{"formula": "rubidium lanthanum sulfide RbLaS₂", "sg": "R3̄m", "case": "(112̄0)-oriented surface, t_film = 8.5 Å", "xc": "DFT-PBEsol", "conduction band minimum below the vacuum level [eV]": 1.8}
{"formula": "ordered Hf₀.₄Zr₀.₆Se₂", "sg": "C2/m", "case": "nanosheet, 2 layers thick", "xc": "DFT (LDA)", "conduction band minimum below the vacuum level [eV]": 5.4}
{"formula": "HgGeS", "case": "film, in (112̄0) orientation,, thickness ≈ 9 Å, Pb substituted for the outermost Ge", "xc": "DFT-PBEsol", "conduction band minimum below the vacuum level [eV]": 3.6}
{"formula": "potassium plutonium chloride K₂PuCl₆", "sg": "C2/m", "case": "(110)-oriented surface, t_film = 11.7 Å", "xc": "DFT-r2SCAN", "remark": "doubtful: the cells may differ in a second way, such as a distortion that only some of them made, so their differences needn't come from the stated change", "conduction band minimum below the vacuum level [eV]": 5.5}